Within r²SCAN+rVV10, As1 Cu1 Se1 Te1 in C2/m is found to have a compression modulus of 38 GPa.

Within DFT (r2SCAN), Ge1 La1 O6 Sb1 in P312 is found to have a compression modulus of 154 GPa.

Within DFT (r2SCAN), Ba2MgSb2O8 in C2/m is found to have a compression modulus of 96 GPa.

OsGaAl in Fdd2 was studied in DFT (r2SCAN), where its compression modulus equals 206 GPa.

In1 Mg2 N4 Sb1 in I-42m was studied in DFT (r2SCAN), where its compression modulus equals 133 GPa.

Ce2O2Se in I4/mmm was studied in DFT (r2SCAN), where its compression modulus equals 75 GPa.

Within r²SCAN+rVV10, BiSeCl in Pnma is found to have a compression modulus of 24 GPa.

Co2 Ge2 K1 in I4/mmm was studied in DFT (r2SCAN), where its compression modulus equals 17 GPa.

Bi2 Mn1 O4 in P2₁/c was studied in r²SCAN+U, where its compression modulus equals 36 GPa.

Within DFT (r2SCAN), B4 Co1 Mn3 in Pm is found to have a compression modulus of 260 GPa.

Within DFT (r2SCAN), Mg3 Mo1 O6 in R3 is found to have a compression modulus of 150 GPa.

S2 Sb1 in C2/m was studied in r²SCAN+rVV10, where its compression modulus equals 32 GPa.

MgBe4S5 in P21 was studied in r²SCAN+rVV10, where its compression modulus equals 89 GPa.

As2 Ga2 Mg1 in R-3m was studied in DFT (r2SCAN), where its compression modulus equals 66 GPa.

C1 Si1 in Cmc2₁ was studied in DFT (r2SCAN), where its compression modulus equals 223 GPa. Experimentally, C1 Si1 (β (cubic), F-43m) has a bulk modulus of 224 GPa.

Br3 I2 Li1 O4 W2 in P-1 was studied in r²SCAN+rVV10, where its compression modulus equals 22 GPa.

Mo4 O13 Tl2 in R3 was studied in r²SCAN+U, where its compression modulus equals 38 GPa.

Within DFT (r2SCAN), LiTaIr2 in Fm-3m is found to have a compression modulus of 243 GPa.

K1 Nb1 S2 in R3m was studied in DFT (r2SCAN), where its compression modulus equals 78 GPa.

Ca2 N2 Ni1 in I4/mmm was studied in DFT (r2SCAN), where its compression modulus equals 93 GPa.

Within DFT (r2SCAN), KFeS2 in P21/c is found to have a compression modulus of 22 GPa.

Y2ZrS5 in Pnma was studied in r²SCAN+rVV10, where its compression modulus equals 93 GPa.

Within DFT (r2SCAN), Cs3K3Pd2PtC6 in Cm is found to have a compression modulus of 34 GPa.

Within DFT (r2SCAN), Al3 Fe1 N4 in P6₃mc is found to have a compression modulus of 202 GPa.